HSE06 hybrid DFT gives Zr3AuN (Pm-3m) a V/N of 17 Å^3/atom. optPBE-vdW gives K₂MgGeO₄ (I4̄, #82) a V/N of 16 Å^3/atom. DFT (PBEsol) predicts that LaZrPO6 (P312) has a V/N of 13 Å^3/atom. BEEF-vdW predicts that TiMoS₃Se (P3m1, #156) (+2.25% uniaxial strain along [11-20]) has a V/N of 21 Å^3/atom. DFT (PBEsol) predicts that the calcium lead tin telluride CaPb₂SnTe₄ (P2/m, #10) (+1.2% uniaxial strain along [001]) has a V/N of 33 Å^3/atom. AM05 gives intermetallic CoNiCuGa₂ (P3m1, #156) a V/N of 13 Å^3/atom. DFT (PBEsol) predicts that intermetallic RuPt₂ (Cmcm, #63) has a V/N of 14 Å^3/atom. r2SCAN meta-GGA gives the lanthanum nickel ruthenium silicide LaNiRuSi₂ (I4̄m2, #119) a V/N of 17 Å^3/atom. PET-OMat-S (machine-learned potential) gives Hg3SSe2 (I-4m2) a V/N of 30 Å^3/atom. DFT (PBEsol) predicts that Y2CoNiIn4 (Amm2) has a V/N of 20 Å^3/atom. r2SCAN meta-GGA predicts that Ge₃Pb₅ (P4̄3m, #215) has a V/N of 34 Å^3/atom. MACE-MPA-0 (machine-learned potential) predicts that GaAsO3 (R3m) has a V/N of 13 Å^3/atom. DFT (PBEsol) gives half-Heusler NaMgP (F-43m) a V/N of 21 Å^3/atom. DFT (PBEsol) gives C₅Ge₄Si₃ (P3m1, #156) a V/N of 13 Å^3/atom. B1WC predicts that the rubidium thallium rhodium fluoride Rb₂TlRhF₆ (Fm3̄m, #225) has a V/N of 19 Å^3/atom. HISS+SOC gives ordered Sn₀.₂₅Si₀.₇₅ (P3m1, #156) a V/N of 23 Å^3/atom. DFT (PBEsol) gives intermetallic WAgGa (P4/nmm, #129) a V/N of 16 Å^3/atom. DFT (PBEsol) predicts that NbVWSi6 (Fmm2) has a V/N of 13 Å^3/atom. PBE0 gives ordered KSe₀.₇₅S₀.₂₅ (P3m1, #156) a V/N of 34 Å^3/atom. PET-OMat-S (machine-learned potential) predicts that GaAl₄P₂As₃ (I4̄m2, #119) has a V/N of 22 Å^3/atom. DFT (PBEsol) gives ordered Sn₀.₂Si₀.₈C (I4̄m2, #119) a V/N of 11 Å^3/atom. MACE-MPA-0 (machine-learned potential) gives ordered Ba₀.₈Ca₀.₂Se (R3̄m, #166) a V/N of 35 Å^3/atom. r2SCAN meta-GGA gives Cd₃Zn₃SeTe₅ (P3m1, #156) a V/N of 31 Å^3/atom. r2SCAN meta-GGA gives NaLi3Br4 (Pm-3m) a V/N of 22 Å^3/atom. r2SCAN meta-GGA gives intermetallic IrCuAl₄ (I422, #97) a V/N of 15 Å^3/atom. PET-OMat-S (machine-learned potential) gives the zinc zirconium nitride ZnZr₂N (R3m, #160) a V/N of 16 Å^3/atom. HSE06 hybrid DFT gives intermetallic Lu₁₀CuAu (I4/mmm, #139) a V/N of 28 Å^3/atom. DFT (PBEsol) gives In₂BiSbTe₄ (P2/m, #10) a V/N of 31 Å^3/atom. HSE06 hybrid DFT gives Ta4Ni3 (P6/mmm) a V/N of 15 Å^3/atom. DFT (PBEsol) gives the magnesium cadmium mercury telluride MgCdHg₄Te₆ (P3m1, #156) (+0.5% biaxial strain in the (0001) plane) a V/N of 34 Å^3/atom. r²SCAN+rVV10 predicts that HfTiSe₂Te₂ (Pm, #6) (+1% biaxial strain in the (100) plane) has a V/N of 27 Å^3/atom. BLYP gives the strontium cobalt germanide SrCo₂Ge₂ (I4/mmm, #139) a V/N of 19 Å^3/atom.